- SiMe3(OMe) adsorbed on a free monolayer of MoS2, coverage 0.72 per nm², intact: r2SCAN+rVV10 closest-contact distance between adsorbate H and surface S atoms not bonded to each other 2.89 Å